A Sb_Te center in B1 lead monotelluride (1/16 substitution) was studied in r²SCAN (remark: doubtful), where its substitution energy equals 1.42 eV.
Sb substituting for Mo (site 2 of 2) in MoAs [P63/mmc] (1 in 16) was studied in r²SCAN (remark: doubtful), where its substitution energy equals 3.85 eV.
Within r2SCAN+D3(BJ), an As_S center (next to 4 Y) in KY₂CuS₄ [Cmcm] (1/16 substitution) (remark: doubtful: it includes the strain energy of another functional's geometry) is found to have a substitution energy of 3.03 eV.
Within PET-OMat-S (machine-learned potential), a Ni_Cu center in W₂CuAl₅ [Cmmm] (1-in-4 doping, with +1.6% equibiaxial strain parallel to (110)) is found to have a substitution energy of -0.02 eV.
Cu substituting for Ag in CaAg [Cmcm] (1 in 12) was studied in SevenNet-0 (machine-learned potential), where its substitution energy equals 0.48 eV.
A W_V center in AuAlV₂O₇ [C2] (1/6 substitution) was studied in revPBE (remark: doubtful: it includes the strain energy of another functional's geometry), where its substitution energy equals 1.86 eV.
An As_Ge center in GeSi₅ [P2/m] (1/4 substitution) was studied in MACE-MPA-0 (machine-learned potential), where its substitution energy equals 0.08 eV.
A Na_Hf center (site 1 of 2) in Hf₂NbTi₅Si₈ [Pmm2] (1/4 substitution) was studied in GGA-PBEsol, where its substitution energy equals 2.40 eV.
Within LDA, Cl substituting for S (next to 3 Mo) in TiMoS4 [P-6m2] (1 in 16) (remark: doubtful: it includes the strain energy of another functional's geometry) is found to have a substitution energy of 0.44 eV.
Within PBE+D3(BJ), a Pb_Ga center (site 1 of 3) in InGa₃Te₄ [P3m1] (1/12 substitution) is found to have a substitution energy of 1.15 eV.
Within r²SCAN, Mo substituting for Nb in rock-salt NbC [Fm-3m] (1 in 16) is found to have a substitution energy of 1.52 eV.
Within PET-OMAD-S (machine-learned potential), As substituting for S (site 4 of 4) in TaW2MoS8 [P-6m2] (1 in 24) (remark: doubtful: it includes the strain energy of another functional's geometry) is found to have a substitution energy of 2.17 eV.
A Nb_Ti center in SrPbTi₂O₆ [I4mm] (1/6 substitution) was studied in optB88-vdW (remark: doubtful: it includes the strain energy of another functional's geometry), where its substitution energy equals 1.19 eV.
Within GGA-PBEsol, a Ga_Si center in kalsilite KAlSiO₄ [P31c] (1/6 substitution) is found to have a substitution energy of 6.02 eV.
Bi substituting for Sn in SnSi5C6 [R3] (1 in 4) was studied in revPBE (remark: doubtful: it includes the strain energy of another functional's geometry), where its substitution energy equals 3.26 eV.
Zn substituting for Cu in AgCuS [Cmcm] (1 in 8) was studied in PET-OMat-S+D3(BJ) (machine-learned potential) (remark: doubtful: it relaxed to a cell whose proportions differ from the given one's by over 8%), where its substitution energy equals 0.00 eV.
Within PET-OMat-S (machine-learned potential), a P_S center (next to 1 Mg and 3 Zn) in Mg₂CdZnS₄ [R3m] (1/16 substitution) is found to have a substitution energy of 2.22 eV.
Within LDA, Sb substituting for Te (site 3 of 3) in Te5Se [P2] (1 in 20) (remark: doubtful: it includes the strain energy of another functional's geometry) is found to have a substitution energy of -0.01 eV.
A F_O center in rutile-type rhodium(IV) oxide (1/16 substitution) was studied in GGA-PBEsol, where its substitution energy equals -0.50 eV.
An Ag_Pd center in dipalladium silicide [Fm3̄m] (1/16 substitution) was studied in r²SCAN, where its substitution energy equals 1.65 eV.
A Zn_Pt center in PtHgSn [F4̄3m] (1/8 substitution) was studied in GGA-PBE (remark: doubtful: it includes the strain energy of another functional's geometry), where its substitution energy equals 0.57 eV.
Within GGA-PBEsol, a Hg_Si center in SiAl₇ [P4/mmm] (1/8 substitution) is found to have a substitution energy of 0.19 eV.
Within WC, a Si_P center (site 2 of 2) in Ga₃P₂As [P3m1] (1/8 substitution) (remark: doubtful: it includes the strain energy of another functional's geometry) is found to have a substitution energy of 1.55 eV.
As substituting for O in Ag2O [P42/nnm] (under -1.6% of biaxial strain in the (001) plane, 1 in 8) was studied in MACE-MPA-0 (machine-learned potential), where its substitution energy equals 1.23 eV.